Calculated properties

TaAu2F3 (No. 166) was studied in r²SCAN, where its formation energy equals -1.73 eV per atom.